First-principles data

- monoclinic HfO2 (P2_1/c, #14), C at the O position (C(O)), O site with 3 Hf ligands, mean bond length 2.08 Å, net spin moment 0 μB when the charge is +2 and 1 μB when it is +1, metastable geometry at charge +2: r2SCAN + one-dimensional multiphonon theory with HSE06 coupling (remark: one charge is never the lowest (negative U); the spin is unsure; a lower electronic state was found; other routes probably dominate; such values missed their lab check badly, and real capture can be far faster) direct multiphonon capture cross-section at 300 K (electron capture at charge +2) 3e-19 cm²